ScMgZnAl (space group F-43m) by DFT (r2SCAN) => D(EF) 0.25 per eV per atom
RhIr₅B₄ (space group C2/m, No. 12) by DFT (r2SCAN) => D(EF) 0.33 per eV per atom
Cs₂U₂TiS₆ (space group C2/m, No. 12) by r2SCAN+rVV10 => D(EF) 0.30 per eV per atom
Ag₂Sn₃Se₆ (space group C2/m, No. 12) by DFT (r2SCAN) => D(EF) 0.26 per eV per atom
Ni₃TiTe₄ (space group P-43m, No. 215) by DFT (r2SCAN) => D(EF) 0.79 per eV per atom
Ca₅PtGa₂ (space group I4/mcm, No. 140) by DFT (r2SCAN) => D(EF) 0.67 per eV per atom
Sr3Ca3Ag4 (space group Amm2) by DFT (r2SCAN) => D(EF) 0.77 per eV per atom
Sr₂CuGe₂ (space group C2/m, No. 12) by DFT (r2SCAN) => D(EF) 0.50 per eV per atom
VCrSi₄ (space group C2/m, No. 12) by DFT (r2SCAN) => D(EF) 0.40 per eV per atom
Ti₁₂PtSn₃ (space group Pmmm, No. 47) by DFT (r2SCAN) => D(EF) 0.76 per eV per atom
Mg₅PdPt₆ (space group Immm, No. 71) by DFT (r2SCAN) => D(EF) 0.31 per eV per atom
ZrRhGa (space group Pnma) by DFT (r2SCAN) => D(EF) 0.46 per eV per atom